Simulation summary

When intermetallic SrMgBi$_{2}$ in I4/mmm is calculated with r2SCAN+rVV10, the volumetric mass density is 6.98 g cm⁻³, the ΔE vs. competing phases is 12 meV per atom, the atomization energy per atom is 2.94 eV/atom and the total DOS at the Fermi energy is 0.20 per eV per atom.